LDA on r2SCAN+rVV10 geometries run on (001)-oriented polar orthorhombic HfO2 (space group Pca2_1) between short-circuited (110)-oriented vanadium electrodes, body-centred cubic V strained onto a film of 8 cation planes, atomically abrupt contacts, single-domain state, zero of polarisation at cubic fluorite (remark: not checked against measurements) finished: out-of-plane electric field in the film (negative if it opposes the polarization) = -1.5 MV/cm
TASK on r2SCAN+rVV10 geometries run on wurtzite AlN(0001) capacitor with short-circuited W(110) electrodes, single-domain slab with 8 cation planes, bcc tungsten strained to fit it, atomically abrupt interfaces (remark: not checked against measurements) finished: out-of-plane electric field in the film (negative if it opposes the polarization) = 5.1 MV/cm
PBEsol on r2SCAN+rVV10 geometries run on MFM capacitor of tetragonal (P4mm) PbTiO3 (001) with its Ir-terminated IrAl(001) top and bottom electrodes shorted, single-domain PbO-terminated slab, 17 cation layers thick, CsCl-type IrAl constrained to the slab's in-plane lattice, abrupt contacts (remark: not checked against measurements; the electrode is strained by up to 8.3%; sensitive to the k-mesh) finished: out-of-plane electric field in the film (negative if it opposes the polarization) = -0.1 MV/cm
PBEsol on r2SCAN+rVV10 geometries run on a shorted capacitor of wurtzite GaN (0001) between W(110) electrodes, 8 cation planes thick, bcc W strained to fit the film, single domain (remark: not checked against measurements; an interface reacted; a band edge is near the Fermi level in r2SCAN+rVV10, so carriers may spill into the film) finished: out-of-plane electric field in the film (negative if it opposes the polarization) = 5.4 MV/cm
self-consistent HSE06 on r2SCAN+rVV10 geometries run on short-circuited NbN(111)/Al0.67Sc0.33N(0001)/NbN(111) capacitor with a wurtzite film and Nb-terminated electrodes, 8 cation layers thick, ordered alloy with minority cations in zigzag chains, rock-salt NbN strained to match the film, abrupt interfaces, single domain (remark: not checked against measurements; the electrode is strained by up to 5.0%; a hybrid is unreliable in the metal) finished: out-of-plane electric field in the film (negative if it opposes the polarization) = -4.7 MV/cm
TASK on r2SCAN+rVV10 geometries run on a shorted capacitor of monoclinic (P21/c) HfO2 (001) between W(110) electrodes, 8 cation planes thick, clamped to the polar phase's lattice, twofold axis a along the polar phase's long axis, bcc W strained to fit the film, abrupt single-domain model (remark: not checked against measurements) finished: out-of-plane electric field in the film (magnitude) = 0.1 MV/cm
RPBE on r2SCAN+rVV10 geometries run on (001)-oriented SrRuO3/P4mm-PbTiO3/SrRuO3 heterostructure with RuO2-terminated electrodes under short-circuit boundary conditions, single-domain PbO-terminated slab at -1% biaxial misfit strain, 17 cation layers thick, cubic perovskite SrRuO3 constrained to the slab's in-plane lattice, abrupt contacts (remark: not checked against measurements; sensitive to spin; carriers spilled into the film in r2SCAN+rVV10, so barriers and fields reflect a pinned band edge, not the interface) finished: out-of-plane electric field in the film (negative if it opposes the polarization) = -4.1 MV/cm
TASK on r2SCAN+rVV10 geometries run on orthorhombic (Pca2_1) Hf0.5Zr0.5O2(001) ferroelectric capacitor with Ti-terminated TiN(111) electrodes at zero bias, 8 cation planes thick, ordered alloy, at -2% biaxial strain, rock-salt TiN strained to fit the film, abrupt single-domain model, polarization counted from cubic fluorite (remark: not checked against measurements) finished: out-of-plane electric field in the film (negative if it opposes the polarization) = -3.1 MV/cm
TASK on r2SCAN+rVV10 geometries run on short-circuited Al(001)/PbZr0.5Ti0.5O3(001)/Al(001) capacitor with a tetragonal P4mm film, 17 cation planes thick, ending in (Zr,Ti)O2, ordered alloy, fcc Al strained to fit the film, abrupt single-domain model (remark: not checked against measurements; carriers spilled into the film in r2SCAN+rVV10, so barriers and fields reflect a pinned band edge, not the interface) finished: out-of-plane electric field in the film (negative if it opposes the polarization) = 3.3 MV/cm
RPBE on r2SCAN+rVV10 geometries run on orthorhombic (Pca2_1) ZrO2(001) ferroelectric capacitor with B-terminated ZrB2(0001) electrodes at zero bias, film: 8 cation layers, single domain, electrodes: AlB2-type ZrB2 strained to film, interfaces: abrupt, polarization reference: cubic fluorite (remark: not checked against measurements) finished: out-of-plane electric field in the film (negative if it opposes the polarization) = 0.8 MV/cm
RPBE on r2SCAN+rVV10 geometries run on short-circuited Ir(001)/BaTiO3(001)/Ir(001) capacitor with a tetragonal P4mm film, 17 cation planes thick, ending in TiO2, fcc Ir strained to fit the film, abrupt single-domain model (remark: not checked against measurements; carriers spilled into the film in r2SCAN+rVV10, so barriers and fields reflect a pinned band edge, not the interface) finished: out-of-plane electric field in the film (negative if it opposes the polarization) = -1.9 MV/cm
RPBE on r2SCAN+rVV10 geometries run on short-circuited NiSi2(111)/Al0.75Sc0.25N(0001)/NiSi2(111) capacitor with a wurtzite film and Si-terminated electrodes, 8 cation planes thick, ordered alloy with zigzag chains of the rarer cation, fluorite-type NiSi2 strained to fit the film, abrupt single-domain model (remark: not checked against measurements) finished: out-of-plane electric field in the film (negative if it opposes the polarization) = -0.5 MV/cm
LDA on r2SCAN+rVV10 geometries run on wurtzite Al0.67Sc0.33N(0001) capacitor with short-circuited Mo(110) electrodes, 8 cation planes thick, ordered alloy with zigzag chains of the rarer cation, bcc Mo strained to fit the film, abrupt single-domain model, with 2/3 N added for each outermost cation at its top interface, polarized away from the top interface (remark: not checked against measurements; an electrode reconstructed) finished: out-of-plane electric field in the film (negative if it opposes the polarization) = -2.2 MV/cm
r2SCAN+rVV10 run on a shorted capacitor of polar (Pca21) Hf0.5Zr0.5O2 (111) between Ru(0001) electrodes, 6 cation planes thick, ordered alloy, hcp Ru strained to fit the film, abrupt single-domain model, polarization counted from cubic fluorite, with 1/2 N added for each outermost cation at its top interface, polarized away from the top interface (remark: not checked against measurements) finished: out-of-plane electric field in the film (negative if it opposes the polarization) = -0.6 MV/cm
RPBE on r2SCAN+rVV10 geometries run on (001)-oriented polar orthorhombic Hf0.5Zr0.5O2 (space group Pca2_1) between short-circuited (110)-oriented tungsten electrodes, 8 cation layers, chemically ordered alloy, +2% biaxial epitaxial strain, body-centered cubic W strained into lattice match with the film, sharp-interface monodomain model, P relative to Fm-3m fluorite (remark: not checked against measurements) finished: out-of-plane electric field in the film (negative if it opposes the polarization) = 1.9 MV/cm
PBEsol on r2SCAN+rVV10 geometries run on MFM capacitor of tetragonal (P4mm) BaTiO3 (001) with its Ni-terminated NiAl(001) top and bottom electrodes shorted, single-domain TiO2-terminated slab, 17 cation layers thick, CsCl-type NiAl constrained to the slab's in-plane lattice, abrupt contacts (remark: not checked against measurements; carriers spilled into the film in r2SCAN+rVV10, so barriers and fields reflect a pinned band edge, not the interface) finished: out-of-plane electric field in the film (negative if it opposes the polarization) = -1.0 MV/cm
LDA on r2SCAN+rVV10 geometries run on short-circuited TiN(111)/AlN(0001)/TiN(111) capacitor with a wurtzite film and Ti-terminated electrodes, sharp-interface monodomain model, 8 cation planes, TiN (NaCl prototype, Fm-3m) strained to the film's in-plane cell (remark: not checked against measurements; sensitive to spin) finished: out-of-plane electric field in the film (negative if it opposes the polarization) = 1.5 MV/cm
PBEsol on r2SCAN+rVV10 geometries run on short-circuited Al(001)/BaTiO3(001)/Al(001) capacitor with a tetragonal P4mm film, 16 cation planes thick, ending in TiO2 below and BaO above, fcc Al strained to fit the film, abrupt single-domain model, polarized away from the top interface (remark: not checked against measurements; an electrode reconstructed; carriers spilled into the film in r2SCAN+rVV10, so barriers and fields reflect a pinned band edge, not the interface) finished: out-of-plane electric field in the film (negative if it opposes the polarization) = 1.0 MV/cm
r2SCAN+rVV10 run on wurtzite Al0.67Sc0.33N(0001) capacitor with short-circuited Rh(110) electrodes, 8 cation monolayers, chemically ordered with zigzag rows of the minor cation, single-domain state, abrupt contacts to fcc Rh strained onto the film (remark: not checked against measurements; the electrode is strained by up to 5.0%) finished: out-of-plane electric field in the film (negative if it opposes the polarization) = -5.5 MV/cm
TASK on r2SCAN+rVV10 geometries run on a shorted capacitor of wurtzite Al0.86Sc0.14N (0001) between Pt(111) electrodes, 8 cation planes thick, ordered alloy with zigzag chains of the rarer cation, fcc Pt strained to fit the film, abrupt single-domain model (remark: not checked against measurements) finished: out-of-plane electric field in the film (negative if it opposes the polarization) = 1.4 MV/cm
PBEsol on r2SCAN+rVV10 geometries run on a shorted capacitor of polar (Pca21) Hf0.5Zr0.5O2 (001) between Mo(110) electrodes, 8 cation planes thick, ordered alloy, bcc Mo strained to fit the film, abrupt single-domain model, polarization counted from cubic fluorite, with 1/6 O removed for each outermost cation at its top interface, polarized toward the top interface (remark: not checked against measurements) finished: out-of-plane electric field in the film (negative if it opposes the polarization) = -0.8 MV/cm
r2SCAN+rVV10 run on a shorted capacitor of wurtzite Al0.67Sc0.33N (0001) between Al(111) electrodes, 8 cation planes thick, ordered alloy with zigzag chains of the rarer cation, fcc Al strained to fit the film, abrupt single-domain model, with 1/3 O added for each outermost cation at its top interface, polarized away from the top interface (remark: not checked against measurements; an electrode reconstructed) finished: out-of-plane electric field in the film (negative if it opposes the polarization) = -5.2 MV/cm
LDA on r2SCAN+rVV10 geometries run on short-circuited TiN(111)/Al0.67Sc0.33N(0001)/TiN(111) capacitor with a wurtzite film and Ti-terminated electrodes, 6 cation layers thick, ordered alloy with minority cations in zigzag chains, rock-salt TiN strained to match the film, abrupt interfaces, single domain (remark: not checked against measurements; the electrode is strained by up to 5.6%; the film is so thin that its interfaces distort its middle; a band edge may be pinned at the Fermi level) finished: out-of-plane electric field in the film (negative if it opposes the polarization) = 9.9 MV/cm
PBEsol on r2SCAN+rVV10 geometries run on MFM capacitor of tetragonal (P4mm) PbTiO3 (001) with its Rh-terminated RhAl(001) top and bottom electrodes shorted, 16 cation planes thick, ending in TiO2 below and PbO above, CsCl-type RhAl strained to fit the film, abrupt single-domain model, polarized toward the top interface (remark: not checked against measurements; the electrode is strained by up to 7.8%) finished: out-of-plane electric field in the film (negative if it opposes the polarization) = -0.8 MV/cm